Calculated properties

Formula  System  Functional  Remark  Electron-impact ionization rate coefficient (Maxwellian electrons, kT = 2 eV) [m³/s]  Electron-impact ionization rate coefficient (Maxwellian electrons, kT = 3 eV) [m³/s]  Electron-impact ionization rate coefficient (Maxwellian electrons, kT = 5 eV) [m³/s]  Electron-impact ionization rate coefficient (Maxwellian electrons, kT = 10 eV) [m³/s]
gaseous CH2CN  name: cyanomethyl radical  binary-encounter-Bethe (BEB) theory on G0W0 levels//ωB97X-D3(BJ)  not checked against measurements  7.8e-17  7.8e-16  6e-15  3.6e-14
gaseous Nb(tBu)Cl4  name: (tert-butyl)tetrachloroniobium  binary-encounter-Bethe (BEB) theory on G0W0 levels//ωB97X-D3(BJ)  not checked against measurements  5.9e-16  5.6e-15  4e-14  2.1e-13
gaseous NbCl5(py)  name: pentachloro(pyridine)niobium  binary-encounter-Bethe (BEB) theory on Hartree-Fock orbitals with an ωB97M-V threshold  not checked against measurements  4.5e-16  4.5e-15  3.4e-14  1.9e-13
gaseous Zr(vinyl)4  name: tetravinylzirconium  binary-encounter-Bethe (BEB) theory on G0W0 levels//ωB97X-D3(BJ)  not checked against measurements  1.1e-15  7.9e-15  4.5e-14  2.1e-13
gaseous BH3(PH3)  name: trihydrido(phosphine)boron  binary-encounter-Bethe (BEB) theory on G0W0 levels//ωB97X-D3(BJ)  not checked against measurements  1.8e-16  1.7e-15  1.2e-14  6.2e-14
gaseous As4  name: tetraarsenic  binary-encounter-Bethe (BEB) theory on G0W0 levels//ωB97X-D3(BJ)  not checked against measurements  1.5e-15  9.1e-15  4.5e-14  1.8e-13
gaseous RhCp(CO)(thf)  name: carbonyl(cyclopentadienyl)(tetrahydrofuran)rhodium  binary-encounter-Bethe (BEB) theory on G0W0 levels//ωB97X-D3(BJ)  not checked against measurements  2.5e-15  1.3e-14  6.3e-14  2.7e-13
gaseous Cr(C2Me2)(CO)4  name: (2-butyne)tetracarbonylchromium  binary-encounter-Bethe (BEB) theory on G0W0 levels//ωB97X-D3(BJ)  not checked against measurements  8.4e-16  5.4e-15  3.2e-14  1.7e-13